When a Ga atom (in C2H6Ga; bonded to 2 C, and to 2 O of the surface) of reacted GaMe3 (split into C2H6Ga (on O) and CH3 (on Ga)) on bare β-Ga2O3(010) (coverage 0.73 per nm²) is calculated with r2SCAN ΔSCF on r2SCAN+rVV10 geometries (remark: its lab check passed, but had no case like this; the surface is metastable, as it has a lower form; its calibration, in a metal, may not carry over; other products may be lower), the Ga 2p3/2 core ionization energy (relative to the vacuum level of the surface with no adsorbate, calibrated using one experimental peak) is 1122.91 eV.